Calculated properties

## porous OSG (SiCOH) with CH3/Si = 2/3 (Si₂₇C₁₈O₄₅H₅₄ cell), reaction Si-O + CH3OH → Si-OCH3 + H-O of one molecule with one Si-O bond, at one 1.64 Å bond picked for a low transition state, with the attacked Si bonded to 3 O and 1 C, and the leaving O to 2 Si at an angle of 128° to the bond
transition-state theory on r2SCAN+rVV10 results
remark: not checked against measurements; the glass is a bond-switching model; no tunnelling or back reaction
log10(A/s⁻¹) at 900 °C (ZPE term included in A): 12.1

## amorphous Ga-Zn oxide (Ga:Zn = 1:1), O atom (bonded to 3 Ga and 1 Zn; 2.91 Å from the defect) at an O vacancy (charge 0; the missing O was bonded to 1 Ga and 3 Zn; nearest metals Zn at 1.6 Å, Zn at 1.6 Å, Zn at 1.9 Å, Ga at 2.2 Å and Ga at 3.2 Å)
LAK on r2SCAN geometries results
remark: such values missed their lab check; a learned potential made the glass
C_Q(¹⁷O): 2.78 MHz

## Ta₃N₅ with an amorphous structure, reaction Ta-N + HBr → Ta-Br + H-N of one molecule with one Ta-N bond, at one 2.18 Å bond picked as typical, with the attacked Ta bonded to 6 N, and the leaving N to 3 Ta at angles of 92° and 95° to the bond
PBE0-D3(BJ) on r2SCAN+rVV10 geometries results
remark: a learned potential made the glass; the molecule falls apart with no barrier; the attacked bond doesn't fully break
calculated product-state energy gap of the cell at the Gamma point: 2.95 eV

## all-amorphous HfO₂-on-InGaZn₄O₇ stack, Hf atom (bonded to 7 O at 2.00 to 2.31 Å; 2.4 Å from the defect's centre; 1.4 Å into the amorphous HfO2 from the interface) at an O vacancy with added 2 H (charge +4; 0.5 Å into the amorphous InGaZn4O7 from the interface) in a stack
r2SCAN ΔSCF on HSE06 geometries results
remark: atoms' shifts narrowly missed their lab check; one small model of the interface; includes a wider rearrangement of the stack; an unsure alignment; atoms move off their sites; the passivant doesn't stay bonded at the defect; the defect has rebonded away from its first site; the frozen core made Hf's shifts 21% too large in test molecules
Hf 4f core-level shift relative to the same atom in the defect-free structure: 0.62 eV

## alpha-Ga₂O₃, Ba replacing Ga
hybrid DFT (HSE06) results
remark: the host's gap may be too narrow; not checked against measurements
(0/−1) level relative to the valence band maximum: 1.38 eV
(0/−1) level's depth below the conduction band minimum: 3.26 eV

## a-InGaO (In:Ga = 1:1), In atom (bonded to 5 O at 2.07 to 2.28 Å), defect-free, quenched sample 8
LAK on r2SCAN geometries results
remark: such values missed their lab check, which had only other elements; a learned potential made the glass
quadrupole coupling constant C_Q of ¹¹⁵In: 331 MHz

## Co(CH3C(O)CC(CH3)O) adsorbed on Co/Si-terminated CoSi2(110)
rev-vdW-DF2 results
remark: this method missed its lab check
formation energy (reference phases: Co(s), CH₄(g), H₂O(g), H₂(g)): 3.33 eV

## slab model of the tetragonal Hf₀.₅Zr₀.₅O₂ (100) surface (P42/nmc, free-standing, 8 cation layers), indexed on a 3.6 × 3.6 × 5.2 Å cell, Hf and Zr in alternate planes, with 3 × (O replaced by 2 F) on each face per 37 Å² cell
r2SCAN+rVV10 results
remark: not checked against measurements; it may have no barrier to the lower form; only metastable
mean cation–F bond length for F with cation coordination number 2, film interior: 2.22 Å
mean Bader charge on F with 2 cation neighbors, film interior: -0.81 e

## α-quartz SiO2 (space group P3221), Ga on Si's site next to Ge on Si's site, charge 0, spin 1/2, about C1 symmetry, nucleus: Si with 4 O at 1.60 to 1.62 Å, 3.62 Å from the atom with the most spin
hybrid DFT (HSE06) results
remark: HSE06, which gave the structure, may spread the hole too far; the isotropic part lacks core polarization
²⁹Si a_iso: 1.32 MHz
anisotropic ²⁹Si hyperfine constant b (A∥ = a + 2b): -0.31 MHz

## non-crystalline In–Ga–Zn oxide with [In]:[Ga]:[Zn] = 3:2:1, O atom (bonded to 3 In; 2.47 Å from the defect) at interstitial H (charge -1; as H on metal; nearest metals Ga at 1.6 Å, In at 2.3 Å, Zn at 2.7 Å, In at 2.8 Å and In at 3.3 Å)
LAK on r2SCAN geometries results
remark: such values missed their lab check; a learned potential made the glass; usually not the lowest form at this charge
C_Q(¹⁷O): 5.84 MHz

## Al₂SbAs (space group P4̄m2, tetragonal), Ge replacing As, an ordered alloy
hybrid DFT (HSE06) results
remark: spin-orbit coupling matters here, and is left out; may be too deep; not checked against measurements
(0/−1) level relative to the valence band maximum: 0.20 eV
(0/−1) level's depth below the conduction band minimum: 1.14 eV

## gaseous SiHFClBr, name: bromochlorofluorosilane
binary-encounter-Bethe (BEB) theory on G0W0 levels//ωB97X-D3(BJ) results
remark: this method missed its lab check
maximum of the total ionization cross section σ_ion(E) for electron collisions: 11.1 Å²